Calculations on gadolinium oxycarbonate (Ama2, no. 40) with r2SCAN meta-GGA yield a conduction-band effective mass of 3.10 m₀.
Calculations on Fe<sub>4</sub>Ni<sub>3</sub>Pt (Pmma, no. 51) with r2SCAN meta-GGA yield a plasma frequency ω<sub>p</sub> of 5.43 eV, a √⟨v_F²⟩ of 4.62 ×10⁵ m/s, an interconnect figure of merit ρλ of 10.0 ×10⁻¹⁶ Ω m², a plasma frequency along the direction where it is lowest of 5.17 eV, a maximum plasma energy ħω_p of 5.82 eV and a best-axis ρλ of 8.34 ×10⁻¹⁶ Ω m².
Calculations on TaW<sub>3</sub> (Cmcm, no. 63) with r2SCAN meta-GGA yield a volume-normalised absorption cross-section of a small spherical particle in water over 400–700 nm of 12 μm²/μm³ and a volume-normalised absorption cross-section of a small spherical particle in water over 700–1350 nm of 4.3 μm²/μm³.
With r2SCAN meta-GGA, we obtain for Sc<sub>2</sub>AgGe<sub>2</sub> (P4/mbm, no. 127) a ΔH<sub>f</sub> of -0.68 eV/atom.